Calculations on a Co atom occupying a Mo lattice site (CoMo) in trigonal dimolybdenum carbide [P3̄1m] (1 out of 18) with PET-OMat-S (machine-learned potential) yield a ΔE_sub of 1.02 eV.
With rev-vdW-DF2, we obtain for Al substituting for Zn (site 2 of 2) in Zn2SnGeO6 [R3] (1 in 8) (remark: doubtful: it includes the strain energy of another functional's geometry) a ΔE_sub of -3.14 eV.